Simulation summary

r2SCAN meta-GGA gives the (100) surface of YSc4N5 in I4/m (14.4 Å film) a specific surface energy of 1.73 J m-2.
r2SCAN+SOC predicts that the LaPtGa<sub>2</sub>(0 0 1) surface in #63 (8.6 Å slab) (remark: doubtful: it includes the strain energy of another functional's geometry) has a specific surface energy of 1.29 J m-2.
r2SCAN+D3(BJ)-ATM gives the (010) surface of TiAg2Cu3Al4 in Cm (4.1 Å film) a specific surface energy of 1.35 J m-2.
r2SCAN meta-GGA predicts that the Mn<sub>2</sub>Au<sub>3</sub>Al(1 1 0) surface in #99 (7.1 Å slab) has a specific surface energy of 0.89 J m-2.
DFT-LDA predicts that the (110) surface of VNi2Ga in Fm-3m (8.1 Å film) (remark: doubtful: it includes the strain energy of another functional's geometry) has a specific surface energy of 2.20 J m-2.
r2SCAN meta-GGA predicts that the (11-20) surface of Ga4AlN2P3 in R3m (5.4 Å film) has a specific surface energy of 0.78 J m-2.
optB86b-vdW gives the CoPt<sub>3</sub>Ni<sub>2</sub>(1 0 0) surface in #12 (12.9 Å slab) (remark: doubtful: it includes the strain energy of another functional's geometry) a specific surface energy of 1.97 J m-2.
GGA-PBEsol predicts that the CaHgO<sub>2</sub>(11-20) surface in #166 (3.6 Å slab) has a specific surface energy of 0.49 J m-2.
PET-OMAD-S (machine-learned potential) predicts that the Zr<sub>2</sub>NbCN<sub>2</sub>(0 0 1) surface in #139 (13.7 Å slab) has a specific surface energy of 1.00 J m-2.
r2SCAN meta-GGA gives the (010) surface of TaCo6Al5 in Cmmm (18.3 Å film) (remark: doubtful) a specific surface energy of 2.08 J m-2.
BEEF-vdW gives the (11-20) surface of RbLi2AcBi2 in P-3m1 (7.3 Å film) (remark: doubtful: it includes the strain energy of another functional's geometry) a specific surface energy of 0.55 J m-2.
DFT-LDA gives the (010) surface of NiIn2 in Fddd (4.7 Å film) (remark: doubtful: it includes the strain energy of another functional's geometry) a specific surface energy of 1.16 J m-2.
GGA-PBEsol predicts that a (110) slab of Cs2AgIrCl6 in Fm-3m, no. 225 (7.1 Å film) has a specific surface energy of 0.25 J m-2.
SevenNet-0 (machine-learned potential) predicts that the TaV<sub>3</sub>Ga<sub>2</sub>C<sub>2</sub>(11-20) surface in #156 (5.9 Å slab) has a specific surface energy of 2.31 J m-2.
GGA-PBEsol gives the CdSn<sub>4</sub>Se<sub>5</sub>(1 0 0) surface in #87 (18.6 Å slab) a specific surface energy of 0.38 J m-2.
r2SCAN+SOC gives the IrRhGe<sub>4</sub>(1 1 0) surface in #141 (6.2 Å slab) a specific surface energy of 1.06 J m-2.